Simulation summary

Within HISS, Mn2AsSb (space group P-6m2) is found to have a calculated energy band gap of 0.0 eV.